crystal & symmetry & system & method & remark & result \\
\hline
In$_2$MgAs$_2$ & - & (10$\bar{1}$0) surface slab, thickness: approx. 10 Å, indexing: ordered cell & DFT (r2SCAN) & doubtful & DOS near E$_F$ (about ±0.2 eV) 0.567 states/eV per atom \\
Li$_2$O & P4$_2$/mnm & (001) surface, thickness t = 18.4 Å & rigid-ion Morse (force field) & - & specific surface energy 1.04 J/m2 \\
ZnLa$_2$Ge & Fm$\bar{3}$m & neutral interstitial H atom ($\mathrm{H_{i}}$), supercell of 32 atoms & DFT (PBEsol) & - & DOS near E$_F$ (about ±0.4 eV) 0.694 states/eV per atom \\
Au7Zn2Ga2 & Imm2 & - & hybrid DFT (HSE06) & - & calculated VBM–CBM gap 0.00 eV \\
AlGaPt$_2$Zr$_2$ & P$\bar{6}$m2 & Si replacing Ga ($\mathrm{Si_{Ga}}$), 1 of 6 replaced & r2SCAN+rVV10+SOC & - & DOS near E$_F$ (about ±0.4 eV) 0.603 states/eV per atom \\
LaNiAgSi2 & P4/nmm & (100) surface, 6.3 Å film & hybrid DFT (HSE06) & - & work function Φ 3.85 eV \\
LaRuIrP2 & P4/nmm & (100) surface, 4.2 Å film & hybrid DFT (HSE06) & doubtful: it includes the strain energy of another functional's geometry & specific surface energy 1.57 J/m2 \\
YMnGe & P4/nmm & - & DFT (PBEsol) & - & DOS near E$_F$ (about ±0.2 eV) 0.719 states/eV per atom; DOS spin polarization near E$_F$ -36.13 %; modulus of rigidity (Hill average) 58.11 GPa; aggregate Young's modulus Y (VRH) 145.6 GPa; second-order elastic constant C$_{11}$ 164.5 GPa; second-order elastic constant C$_{12}$ 86.23 GPa \\
MgBa$_2$S$_2$I$_2$ & I4/mmm & (100) surface, thickness t = 9.9 Å & hybrid DFT (HSE06) & - & electron affinity χ 2.09 eV \\
SnSc$_3$CN & P$\bar{3}$m1 & neutral missing Sc atom ($\mathrm{v_{Sc}}$) (next to 6 N), supercell of 36 atoms & vdW-DF-C09 & doubtful & DOS near E$_F$ (about ±0.4 eV) 0.342 states/eV per atom \\
Ti$_5$Zr$_2$HfN$_4$ & Pmm2 & Sn replacing Ti ($\mathrm{Sn_{Ti}}$) (site 4 of 4), 1 of 15 replaced & DFT (r2SCAN) & - & DOS near E$_F$ (about ±0.4 eV) 0.497 states/eV per atom \\
In$_7$As$_2$Sb$_5$ & P1 & Se replacing As ($\mathrm{Se_{As}}$) (site 2 of 2), 1 of 4 replaced & PBEsol+D3(BJ) & doubtful: it includes the strain energy of another functional's geometry & energy of substitution -0.18 eV \\
SnCdS$_2$ & P6$_3$mc & - & DFT (PBEsol) & - & compression modulus 41 GPa \\
Mo$_{13}$Ti$_{13}$Si$_2$C$_{24}$ & P1 & intermediate pair configuration & r2SCAN+SOC & doubtful: it includes the strain energy of another functional's geometry & defect–defect interaction energy (negative if attractive) -0.489 eV \\
CaIrSn & P-62m & - & hybrid DFT (HSE06) & doubtful: it includes the strain energy of another functional's geometry & formation energy from the elements -0.58 eV per atom \\
Ag$_3$PdSc$_4$ & P4/mmm & (110) surface, thickness t = 7.1 Å & DFT (r2SCAN) & - & mean nearest-neighbor separation 2.829 angstrom; distance between the top and bottom atomic planes of the slab 4.832 angstrom; shortest interatomic distance 2.655 angstrom \\
ilmenite-type SnCaO$_3$ & - & Mo replacing Ca ($\mathrm{Mo_{Ca}}$), 1 of 8 replaced & PBEsol+DMFT & - & largest paramagnetic-state d-shell local moment at long times 2.800 μB; instantaneous d-shell moment (maximum over sites) 2.945 μB \\
In$_2$MgP$_2$ & P6$_3$/mmc & (10$\bar{1}$0) surface, thickness t = 10.2 Å & DFT-LDA & - & work function Φ 4.85 eV \\
TiSc$_4$As$_5$ & I4/m & neutral missing As atom ($\mathrm{v_{As}}$) (next to 5 Sc and 1 Ti), relative to the pure elements, supercell of 40 atoms & DFT (PBEsol) & - & defect formation energy 3.07 eV \\
InAgSe$_2$ & R$\bar{3}$m & Mn replacing Ag ($\mathrm{Mn_{Ag}}$), x_Mn = 14.3% & r2SCAN+rVV10 & doubtful: the moment doesn't fit the electron count, so bands are partly filled on this k-mesh & total spin moment m$_s$ of the cell 5.027 μB; maximum local spin moment 4.545 μB \\
Mg3Se2Te & Cc & (010) surface, 13.0 Å film & HISS & - & calculated VBM–CBM gap 3.78 eV \\
Zr$_2$ScMg & Pmm2 & (110) surface, thickness t = 10.3 Å & DFT (PBEsol) & - & work function Φ 3.89 eV \\
Sr2CuSi & R3m & - & DFT (PBEsol) & - & cell volume per atom 30.3 A^3/atom \\
CrN$_2$ & P$\bar{6}$m2 & (11$\bar{2}$0) surface, thickness t = 6.7 Å & DFT (r2SCAN) & doubtful & work function Φ 3.30 eV \\